Zn/Zn(0001), single adatom at a B-type step | r2SCAN+rVV10 | distance to the nearest Zn atom at the step's foot 2.49 Å | AIM atomic charge at the step's foot 0.04 e | size of the Hirshfeld local spin moment at the step foot 0.00 μB